{"formula": "bare C54 TiSi₂(001) surface", "case": "tricarbonyl(trimethylenemethane)ruthenium adsorbed on a full inhibitor layer of butanethiol (bound by BuSH → C4H9S* + H*; 5.1 per nm²), 1.57 nm² cell", "xc": "r2SCAN+rVV10", "remark": "the slab has a lower form", "shortest O–H distance between the molecule and an inhibitor (O in the molecule, H in the inhibitor) [Å]": 2.44, "height of the precursor Ru atom above the topmost heavy atom of the undisturbed layer [Å]": 2.1, "q_Bader of the adsorbed molecule [e]": -0.01}
{"formula": "a-SiO₂ (4.1 OH/nm²)", "case": "tricarbonyl(cycloheptatriene)molybdenum adsorbed on a full inhibitor layer of bis(dimethylamino)dimethylsilane (bound by SiMe2(NMe2)2 + H* → SiC4H12N* + C2H7N; 2.1 per nm²), less one molecule per cell,, 1.45 nm² cell", "xc": "r2SCAN+rVV10", "remark": "one patch of a glass that a learned potential made; the reference layer relaxed to a lower form; the slab has a lower form", "shortest O–H distance between the molecule and an inhibitor (O in the molecule, H in the inhibitor) [Å]": 2.50, "height of the precursor Mo atom above the topmost heavy atom of the undisturbed layer [Å]": 0.5, "q_Bader of the adsorbed molecule [e]": 0.00}